DFT results

With PBEsol+DMFT, we obtain for a Co dopant on a Hf site in HfS3 [P2_1/m] (substitution level 1/8) a maximum dynamically screened moment of a d shell in the paramagnetic state of 1.325 μ_B and a largest instantaneous d-shell magnetic moment of 1.803 μ_B.
With PBEsol, we obtain for the Ti2Rh3(001) surface [I4/mmm] (7.5 Å thick) an E_vac − E_F of 4.5 eV.
With vdW-DF2, we obtain for TlCrO2Cl2 [Pmm2] a largest single-site spin moment (m_max) of 2.774 μ_B.
Calculations on a neutral vacancy on the N sublattice in HgZnC4N4S4 [P1] (28 atoms/cell) with GW (G0W0@r²SCAN) (remark: doubtful) yield a theoretical largest gap near E_F of 2.026 eV.
Calculations on the CuGe2P3(010) surface [Imm2] (11.3 Å thick) with PBEsol yield an E_vac − E_F of 4.9 eV.
With PBEsol+DMFT, we obtain for the (110) surface of Ir2CoZn [P4mm] (3.8 Å film) a theoretical bandgap energy of 0.0 eV.
Calculations on a neutral Cr-on-Al antisite in MnCrAlO4 spinel [Imma] (28-atom host supercell, chemical potentials taken from the elemental phases) with r²SCAN+rVV10 yield a defect formation energy of 2.1 eV.
Calculations on a neutral vacancy on the Mg sublattice (next to 12 Cu, 1 In and 3 Mg) in Mg3Cu8In [Cm] (36-atom host supercell, chemical potentials taken from the elemental phases) with r²SCAN (remark: doubtful: it includes the strain energy of another functional's geometry) yield a defect formation energy of 1.6 eV.
With PBEsol, we obtain for AuBi [Fddd] a mean atomic volume of 24 Å^3/atom.
With rev-vdW-DF2, we obtain for the (110) surface of Au8Ga2Sb [C2/m] (3.7 Å film) (remark: doubtful: it includes the strain energy of another functional's geometry) a surface energy of 1.0 J/m².
With PET-OMAD-S (machine-learned potential), we obtain for a neutral vacancy on the Hf sublattice in HfTa3C2 [P6_3/mmc] (48-atom host supercell, chemical potentials taken from the elemental phases) a defect formation energy of 2.8 eV.
Calculations on a neutral native Pd interstitial in PdZrF6 [R-3] (32 atoms/cell) with vdW-DF3-opt1 yield a density of states within about 0.4 eV of the Fermi energy of 0.566 states/eV per atom.
With HSE06, we obtain for a neutral Ca interstitial in CaCuSn [Pnma] (24-atom cell) a density of states within about 0.4 eV of the Fermi energy of 0.359 states/eV per atom.
With HSE06, we obtain for the (110) surface of MgIrAgIn [F-43m] (9.1 Å film) (remark: doubtful) an E_vac − E_F of 4.3 eV.
Calculations on the CrPd3Cu3(0001) surface [P6_3/m] (8.8 Å thick) with HSE06 (remark: not the ground state; doubtful: it includes the strain energy of another functional's geometry) yield a surface energy of 1.2 J/m².
With HSE06, we obtain for the Na2ThF6(11-20) surface [P-31m] (11.3 Å thick) a theoretical bandgap energy of 8.2 eV.
Calculations on a neutral H interstitial in MgMoFe4 [F-43m] (24-atom cell, from the pure elements) with SevenNet-l3i5 (machine-learned potential) yield a defect formation energy of -0.2 eV.
Calculations on a Nb dopant on a Hf site (site 2 of 3) in Hf6C5 [R-3m] (substitution level 1/18) with PBEsol yield a substitution energy of 0.6 eV.
Calculations on theta-TaN with OFR2 yield a density of states within about 0.4 eV of the Fermi energy of 0.047 states/eV per atom.
Calculations on a neutral vacancy on the Ge sublattice in YScGe2O7 [C2] (33 atoms/cell) with HSE06 yield a theoretical largest gap near E_F of 2.461 eV, a theoretical HOMO-LUMO gap of 2.461 eV, a total spin moment per cell of 4 μ_B and a largest single-site spin moment (m_max) of 0.900 μ_B.
With r²SCAN, we obtain for the TaWMo3(010) surface [Cm] (4.5 Å thick) an E_vac − E_F of 4.5 eV.
With PBEsol, we obtain for a Fe dopant on a Si site in CsCl-type RuSi (substitution level 1/16) (remark: doubtful) a substitution energy of 1.4 eV.
With PBEsol+SOC, we obtain for Ti3RhCo8 [P2/m] a density of states within about 0.4 eV of the Fermi energy of 1.228 states/eV per atom, a largest single-site spin moment (m_max) of 1.193 μ_B and a largest magnitude of the atomic orbital moment μ_L of 0.067 μ_B.
Calculations on a neutral vacancy on the Te sublattice (site 1 of 2) in Y8CGe3Te4 [R-3m] (32-atom host supercell, chemical potentials taken from the elemental phases) with LDA (remark: doubtful: it includes the strain energy of another functional's geometry) yield a defect formation energy of 2.6 eV.
Calculations on the (110) surface of Mg5La2Y [I4/mmm] (12.9 Å film) with r²SCAN+SOC (remark: doubtful: it includes the strain energy of another functional's geometry) yield a surface energy of 0.9 J/m².
With PBEsol, we obtain for neutral H in an interstitial position in La2IrPt3Ga4 [P-4m2] (30-atom host supercell, chemical potentials taken from the elemental phases) a defect formation energy of -0.1 eV.
With rev-vdW-DF2, we obtain for the NaAlSe2(110) surface [I-42d] (7.0 Å thick) (remark: doubtful: it includes the strain energy of another functional's geometry) a surface energy of 0.5 J/m².
With vdW-DF-cx, we obtain for Mo substituting for Rh in Nb3Rh [Pm-3n] (1 in 8) (remark: doubtful: it includes the strain energy of another functional's geometry) a substitution energy of 1.1 eV.
With HSE03, we obtain for neutral O in an interstitial position in ScPd14Ag [P4/mmm] (32 atoms/cell) a density of states within about 0.4 eV of the Fermi energy of 0.807 states/eV per atom.
With mBEEF, we obtain for a film, in (10-10) orientation, of Sc3Ir2In3 (thickness ≈ 13 Å, indices referred to the ordered cell, Hf substituted for the outermost Sc) a density of states within about 0.2 eV of the Fermi energy of 0.703 states/eV per atom.
Calculations on a neutral Cu interstitial in KH [Fm-3m] (32-atom cell, H-rich) with LDA (remark: doubtful: it includes the strain energy of another functional's geometry) yield a defect formation energy of 1.5 eV.
With PBEsol, we obtain for the Zr3ZnO(110) surface [Cmcm] (6.5 Å thick) a theoretical bandgap energy of 0.0 eV.